DFT results

[r2SCAN+rVV10] AlN in the zinc blende structure with silicon occupying 2.08% of the cation sites and carbon 2.08% of the anion sites, stress-free, one quasi-random Al47SiCN47 cell: average Bader charge of Al = 2.49 e, average Bader charge of Si = 3.07 e, average Bader charge of N = -2.49 e, average Bader charge of C = -3.03 e
[r2SCAN+rVV10] cubic rocksalt (B1) AlN with strontium and titanium substituting 12.5% and 12.5% of the cations, respectively, stress-free, one quasi-random Al36Sr6Ti6N48 cell: average Bader charge of Al = 2.50 e, average Bader charge of Ti = 2.04 e, average Bader charge of Sr = 1.41 e, average Bader charge of N = -2.31 e
[r2SCAN+rVV10] Ca/Hf co-doped zinc-blende Al0.75Sc0.25N (8.33% Ca and 8.33% Hf, as fractions of cation sites), stress-free, one quasi-random Al28Sc12Hf4Ca4N48 cell: average Bader charge of Al = 2.48 e, average Bader charge of Sc = 1.85 e, average Bader charge of Ca = 1.42 e, average Bader charge of Hf = 2.28 e, average Bader charge of N = -2.22 e
[r2SCAN+rVV10] cubic rocksalt (B1) AlN with gallium and lutetium substituting 16.7% and 16.7% of the cations, respectively, stress-free, one quasi-random Al32Ga8Lu8N48 cell: average Bader charge of Al = 2.52 e, average Bader charge of Lu = 1.96 e, average Bader charge of Ga = 1.71 e, average Bader charge of N = -2.29 e
[r2SCAN+rVV10] cubic rocksalt (B1) AlN with lithium and silicon substituting 4.17% and 8.33% of the cations, respectively, stress-free, one quasi-random Al42Si4Li2N48 cell: average Bader charge of Al = 2.54 e, average Bader charge of Li = 0.88 e, average Bader charge of Si = 3.16 e, average Bader charge of N = -2.52 e